Computed values

A surface Pt atom (bonded to 9 Pt, and to C of the adsorbate; 1.0 Å below the adsorbate-free surface's top heavy atom; one of 2 alike) beside the adsorbed product of the step Pt(MeCp)Me3 → C9H15Pt* + H* (Pt(MeCp)Me3 dissociates at a C-H bond of the ring's methyl) on Pt(111), with a quarter layer of O in fcc hollows (2×2) (coverage 0.94 per nm²) was studied in r2SCAN+rVV10 (remark: the program warned about the relaxation's electronic state; the product may have lower forms), where its Pt-Pt bond length (min) equals 2.74 angstrom, its longest Pt-Pt bond distance equals 2.87 angstrom and its Pt–C bond length to the adsorbate equals 2.20 angstrom.